First-principles data

Within r2SCAN meta-GGA, Cr2VO6(210) surface (P42/mnm, no. 136) is found to have a γ_surf of 1.00 J/m².
Ba2HgS3(210) surface (Pnma, no. 62) was studied in r2SCAN meta-GGA, where its γ_surf equals 0.42 J/m².
Within r2SCAN meta-GGA, FeGa(02-21) surface (R-3m, no. 166) is found to have a γ_surf of 1.60 J/m².
Mg2InSbN4(010) surface (Pmn21, no. 31) was studied in r2SCAN meta-GGA, where its γ_surf equals 1.21 J/m².
A (100) slab of pyrazine (C4H4N2) was studied in r²SCAN+rVV10, where its γ_surf equals 0.16 J/m².
Within r2SCAN meta-GGA, LiLa4NiO8(110) surface (Cmmm, no. 65) is found to have a γ_surf of 1.04 J/m².
The (40-1) surface of Ba8Bi4O17 (Cm) was studied in r2SCAN meta-GGA (remark: may be polar), where its γ_surf equals 0.63 J/m².
Within r2SCAN meta-GGA, ordered Sc0.25Al0.75N(124) surface (Amm2, no. 38) is found to have a γ_surf of 1.90 J/m².